Calculated properties

At the MACE-MPA-0 (machine-learned potential) level, In1 Ni2 Y1 (P6₃/mmc, No. 194) shows a lowest optical phonon at the zone centre (negative if imaginary) of 68.09 cm⁻¹.
At the MACE-MPA-0 (machine-learned potential) level, As3 Ga5 In3 P5 (Pmm2, No. 25) shows a lowest optical phonon at the zone centre (negative if imaginary) of 38.36 cm⁻¹.